crystal, system, method, remark, equilibrium charge state for E_F = E_VBM of a-Al2O3 [e], stable charge q with the Fermi energy at the amorphous Al2O3 conduction-band edge [e]
an O vacancy near the interface of amorphous Al2O3 on amorphous SiO2, "5.9 Å into the amorphous SiO2 from interface 1, at a site bonded to 2 Si", r2SCAN, one site in one model; shallow levels aren't counted, 2, 0.00